{"formula": "Ag-Nb-W-Al compound AgNbWAl9", "sg": "#42", "xc": "r²SCAN", "volume [Å³ per atom]": 15.7}
{"formula": "calcium gallium hydride CaGaH5", "sg": "#4", "case": "+3% biaxial (001) strain at constant perpendicular cell length", "xc": "DD-r²SCANH+SOC", "calculated band gap [eV]": 4.38}
{"formula": "Ru-Cu-Al compound RuCuAl", "sg": "#129", "xc": "LDA", "density of states within about 0.2 eV of the Fermi level [states/eV per atom]": 0.752}
{"formula": "A15 wolfram", "xc": "revTPSS", "density of states within about 0.4 eV of the Fermi level [states/eV per atom]": 0.431}